Computed values

Within rev-vdW-DF2, the band of the C-C stretch of CH bonded to two C and Ru (mixed with the bend of CH bonded to two C and Ru; the 3rd highest in wavenumber of 3 such; one mode per cell) at the reacting site before the step C5H5* → C5H4* + H* (earlier: Cp is adsorbed alone) on bare Ru(0001) (1.0 nm² cell) (remark: not checked against measurements) is found to have an infrared intensity (per cell, field normal to the surface) of 0.0 km/mol.

The reaction O-AlH2(NMe3)* + H2O → O-AlH(OH)(NMe3)* + H2 (co-reactant's ligand exchange; following O-H* + AlH3(NMe3) → O-AlH2(NMe3)* + H2; the grafted Al is bonded to one O of the surface) on OH-terminated α-cristobalite SiO2(101) with 4.9 OH nm⁻² as single silanols (lateral cell size 1.63 nm²) was studied in r²SCAN+rVV10 (remark: charges from the smooth valence density), where its Bader charge of the reacting Al atom at the transition state equals 2.39 e.